Calculated properties

1. reaction Co(acac)3* → Co(CH3C(O)CHC(CH2)O)(acac)2* + H* on Si-terminated CoSi2(111) precovered with 5.4 Cl per nm², 1.49 nm² cell, acac: acetylacetonate: RPBE//rev-vdW-DF2 (remark: any barrier to entering the layer is left out) energy of the activated complex relative to the reactant in the gas phase 3.09 eV
2. quartz (SiO2) (space group P3221, No. 154), Ga_Si-P_Si pair, lowest formation energy configuration for each q: HSEsol (remark: the supercell may bias an open shell's anisotropy; not checked against measurements) dΔE_f/dε for (001) in-plane biaxial strain (positive in tension), q = +1, ε_F = 0 at the VBM 1 meV/%, minimum ∂E_form/∂ε over orientations, uniaxial tension along [100] with lateral relaxation, charge state +1, Fermi level at E_v -27 meV/%, max ∂E_form/∂ε for [100] uniaxial stress, tension positive, maximum taken over orientations, charge state q = +1, ε_F = VBM 30 meV/%